DFT results

Task: estimate the the study of a defect (r²SCAN+rVV10, against HSE06's band edges) result for interstitial S in MgHgSeS [R3m].
Answer: defect's formation energy in mid-gap, under the growth that favours it 0.92 eV and interstitial's formation energy in mid-gap, from its element 0.91 eV

Q: What does the study of a defect (r²SCAN+rVV10, against HSE06's band edges, with one trapped carrier's self-interaction removed) give for P_Se in K2SnSe2 [#14]?
A: The defect's formation energy in mid-gap, under the growth that favours it is 0.46 eV and the defect's formation energy in mid-gap on its cheapest site, under the growth that favours it is 0.46 eV.

Q: What does the study of a defect (r²SCAN+rVV10, against HSE06's band edges) give for Li_Rh in RhSe2Cl7 [#14]?
A: The defect's formation energy in mid-gap, under the growth that favours it is 1.09 eV.

Q: What does the study of a defect (r²SCAN, against HSE06's band edges) give for Na_i in YTa3N6 [#11]?
A: The defect's formation energy in mid-gap, under the growth that favours it is 3.78 eV and the interstitial's formation energy in mid-gap, from its element is 2.71 eV.

Q: What does the study of a defect (r²SCAN, against HSE06's band edges, with one trapped carrier's self-interaction removed) give for Cl_i in zinc carbodiimide [#122]?
A: The defect's formation energy in mid-gap, under the growth that favours it is 2.65 eV and the interstitial's formation energy in mid-gap, from its element is 0.37 eV.

Task: estimate the the study of a defect (r²SCAN, against HSE06's band edges) result for interstitial Cl in Cu2HgSnTe4 [I-42m].
Answer: defect's formation energy in mid-gap, under the growth that favours it 1.90 eV and interstitial's formation energy in mid-gap, from its element 0.42 eV

Q: What does the study of a defect (r²SCAN+rVV10, against HSE06's band edges) give for interstitial Cl in Bi4GeSe7 [P-3m1]?
A: The defect's formation energy in mid-gap, under the growth that favours it is 2.09 eV and the interstitial's formation energy in mid-gap, from its element is 0.52 eV.

Q: What does the study of a defect (r²SCAN+rVV10, against HSE06's band edges) give for P_i in BiSbTe3 [#160]?
A: The defect's formation energy in mid-gap, under the growth that favours it is 1.62 eV and the interstitial's formation energy in mid-gap, from its element is 1.62 eV.

Task: estimate the the study of a defect (r²SCAN, against HSE06's band edges) result for H_i in PdSi64 [#215].
Answer: defect's formation energy in mid-gap, under the growth that favours it 1.58 eV

Task: estimate the the study of a defect (r²SCAN+rVV10, against HSE06's band edges) result for Al on Si's site in Ag2HgSiTe2Se2 [C2].
Answer: defect's formation energy in mid-gap, under the growth that favours it 0.29 eV

Task: estimate the the study of a defect (r²SCAN, against HSE06's band edges, with one trapped carrier's self-interaction removed) result for As_Se in ZnBe3Se4 [#215].
Answer: defect's formation energy in mid-gap, under the growth that favours it 0.44 eV

Q: What does the study of a defect (r²SCAN, against HSE06's band edges) give for Sb on Ge's site in MgGeP2 [I-42d]?
A: The defect's formation energy in mid-gap, under the growth that favours it is 1.11 eV.

Task: estimate the the study of a defect (r²SCAN, against HSE06's band edges) result for interstitial Se in BeZnSi2P4 [I-4].
Answer: defect's formation energy in mid-gap, under the growth that favours it 3.80 eV and interstitial's formation energy in mid-gap, from its element 3.24 eV

Task: estimate the the study of a defect (r²SCAN, against HSE06's band edges) result for Mo_Cu in Cu3In2GaSe6 [#5].
Answer: defect's formation energy in mid-gap, under the growth that favours it 2.85 eV

Task: estimate the the study of a defect (r²SCAN+rVV10, against HSE06's band edges) result for N_i in CdGa4Sb4S [#160].
Answer: defect's formation energy in mid-gap, under the growth that favours it 3.20 eV and interstitial's formation energy in mid-gap, from its element 2.17 eV

Q: What does the study of a defect (r²SCAN, against HSE06's band edges) give for Cr_Ag in Ag2CdSiS4 [#121]?
A: The defect's formation energy in mid-gap, under the growth that favours it is 1.70 eV.